First-principles data

Crystal	Case	Functional	Remark	Result
gas-phase transition structure for abstraction by H from SiHCl3, forming SiCl3 and H2	doublet PES	ωB97X-D3(BJ)	-	Si···H separation in the bond undergoing cleavage 1.57 angstrom; breaking-bond Si-H MBO 0.75; H···H distance (forming bond) 1.19 angstrom; forming H···H Mayer bond order 0.18
amorphous Al2O3 film surface with an areal OH density of 7.2/nm²	reaction OH* + HCOOH → O2CH* + H2O, 1.11 nm² supercell	optB88-vdW//r²SCAN+rVV10	r2SCAN+rVV10 missed its lab check on barriers; one patch of a glass that a learned potential made; the slab has a lower form	energy of the transition state with respect to the separated reactants -1.09 eV; greatest barrier out of a local minimum on the reaction path 0.27 eV